Computed values

r2SCAN+rVV10 with HSE06 band edges gives the α-Ge3N4(10-10)/zinc-blende ZnTe(110) heterojunction a valence offset (film less substrate) of -2.12 eV and a conduction offset (film less substrate) of -0.332 eV.
r2SCAN+rVV10 with HSE06 band edges predicts that fcc Ag(100)/trirutile ZnSb2O6(100) (remark: this method failed a lab check: a barrier's change between two metals on one substrate) has an electron barrier of -0.116 eV and a hole barrier of 2.93 eV.
r2SCAN+rVV10 with HSE06 band edges predicts that trigonal Ta2C(0001)/rhombohedral B6P(0001), lattice match 2 (remark: this method failed a lab check: a barrier's change between two metals on one substrate) has an electron barrier of 1.34 eV and a hole barrier of 1.86 eV.
r2SCAN+rVV10 with HSE06 band edges predicts that hexagonal V2AlC(0001)/rhombohedral CaMgC2O6(21-34) (remark: this method failed a lab check: a barrier's change between two metals on one substrate) has an electron barrier of 2.56 eV and a hole barrier of 4.64 eV.
r2SCAN+rVV10 predicts that cubic KTaO3(100) on cubic CaS(100) has a work of separation of 0.473 J/m², a shortest distance across of 2.50 Å and an interface dipole of -1.89 eV.
r2SCAN+rVV10 predicts that Pm-3m KZnF3(100) on P-3m1 La2O3(0001) has a work of separation of 0.997 J/m², a shortest distance across of 1.87 Å and an interface dipole of -0.0857 eV.
r2SCAN+rVV10 predicts that bcc Nb(110) on palmierite-type Ba3P2O8(0001) (remark: this method failed a lab check: work of separation) has a work of separation of 0.616 J/m².
HSE predicts that anti-Ruddlesden–Popper Ca4As2O has a theoretical band gap of 1.94 eV.
r2SCAN+rVV10 predicts that monolayer YOBr stacked on monolayer PtSe2 has a binding energy of 11.7 meV/Å², a spacing of 3.53 Å and an interface dipole of -0.122 eV.
r²SCAN predicts that ordered W0.1875Mo0.8125 [Amm2] has a density of 11.90 g/cm³, an energy above competing phases of 3 meV/atom, a cohesive energy of 6.07 eV/atom and a states at Fermi level of 0.48 per eV per atom.
r2SCAN+rVV10 gives orthorhombic HfGeTe4(010) on TiO2(112) [I4_1/amd] a work of separation of 0.205 J/m², a shortest distance across of 2.99 Å and an interface dipole of -0.817 eV.
r2SCAN+rVV10 gives CaBi2 [Cmcm] a bulk modulus of 43 GPa.
r2SCAN+rVV10 with HSE06 band edges predicts that the cubic ZrO2(110)/scheelite CaWO4(001) heterojunction has a valence offset (film less substrate) of 1.38 eV and a conduction offset (film less substrate) of 0.792 eV.
HSE06 + spin-orbit coupling predicts that an In0.6875Al0.3125P0.625Sb0.375/Al0.125In0.875As heterostructure (substrate: InAs0.6875P0.3125(001)) has an electron barrier from the first layer into the second of -0.665 eV, a hole barrier from the first layer into the second of 0.159 eV, a theoretical first layer's gap of 1.08 eV and a theoretical second layer's gap of 0.570 eV.
r2SCAN+rVV10 gives I4/m Hf5Te4(110) on C2/m Hf2Te(001) a work of separation of 1.58 J/m², a shortest distance across of 2.88 Å and a contact potential of 0.0390 eV.
r2SCAN+rVV10 predicts that tetragonal Bi2O2Te(112) on trigonal BaMg2As2(10-11) has a work of separation of 0.745 J/m², a shortest distance across of 1.96 Å and an interface dipole of 0.577 eV.
r2SCAN with HSE06 band edges gives TaGe2 on ZnS(001) (remark: this method failed a lab check: a barrier's change between two contacts on one III–V crystal; this method failed a lab check: a barrier's change between two nitrides or other such compounds on Si or Ge) an electron barrier of 1.19 eV and a hole barrier of 2.17 eV.
r2SCAN+rVV10 predicts that half-Heusler YNiSb(110) on cubic InSb(110) has a work of separation of 1.71 J/m², a shortest distance across of 2.64 Å and an interface dipole of -0.455 eV.
HSE06 + spin-orbit coupling gives a Ge0.875Si0.125/GaSb0.375P0.625 heterostructure (substrate: Ge(110)) a hole barrier from the first layer into the second of 0.237 eV and a theoretical first layer's gap of 0.767 eV.
r²SCAN predicts that Ir3Mg on amorphous HfO2 (remark: a learned potential made the glass; this method failed a lab check: effective work function on HfO₂) has an effective work function of 4.10 eV.
r2SCAN+rVV10 gives Pm-3m TlCl(100) on Cmcm Ta3N5(110) a work of separation of 0.504 J/m², a shortest distance across of 2.47 Å and an interface dipole of -0.997 eV.
r2SCAN+rVV10 gives bcc Ta(110) on orthorhombic Sc2Te3(001) a shortest distance across of 2.80 Å and an interface dipole of 0.341 eV.
r2SCAN+rVV10 predicts that cubic CdS(111)A on rhombohedral InSe(0001) has a work of separation of 0.369 J/m², a shortest distance across of 3.06 Å and an interface dipole of 0.392 eV.
r2SCAN+rVV10 with HSE06 band edges gives hexagonal TaB2(10-11)/rhombohedral KYS2(10-14) (remark: this method failed a lab check: a barrier's change between two metals on one substrate) an electron barrier of 0.974 eV and a hole barrier of 2.28 eV.
r²SCAN predicts that an Au3Nb electrode on HfSiO4 (remark: a learned potential made the glass) has a work function of the parted electrode of 4.68 eV and a unrelaxed work of separation of 0.410 J/m².
r2SCAN+rVV10 predicts that hexagonal MnBi(10-10) on orthorhombic NiSi(001) has a work of separation of 1.55 J/m², a shortest distance across of 2.52 Å and a contact potential of -0.197 eV.
a dielectric-dependent hybrid + spin-orbit coupling predicts that a NaNb0.5Ta0.5O3/KNb0.5Ta0.5O3 heterostructure (substrate: SrTiO3(001)) has a hole barrier from the first layer into the second of -0.0827 eV, a theoretical first layer's gap of 3.91 eV and a theoretical second layer's gap of 3.38 eV.
r2SCAN+rVV10 gives P42/nmc Zn3P2(100) on F-43m DyNiSb(110) a work of separation of 1.77 J/m², a shortest distance across of 2.29 Å and an interface dipole of 1.14 eV.
r2SCAN+rVV10 with HSE06 band edges gives 1L-Bi2Se3 supported on Mg(0001) (remark: the sheet didn't stay whole; this method failed a lab check: a barrier's change between two contacts, against spectra) a hole barrier of 1.74 eV.
r2SCAN+rVV10 predicts that R32 Ni3Se2(01-12) on P2/c InTaO4(110) has a shortest distance across of 1.88 Å and an interface dipole of 0.0158 eV.
r2SCAN+rVV10 predicts that tetragonal TiAl3(101) on cubic BaSe(100) has a shortest distance across of 2.52 Å and an interface dipole of 1.58 eV.
r2SCAN+rVV10 with HSE06 band edges gives hexagonal NbN(10-10)/cubic BaZrO3(100) (remark: this method failed a lab check: a barrier's change between two metals on one substrate) an electron barrier of 2.01 eV and a hole barrier of 2.67 eV.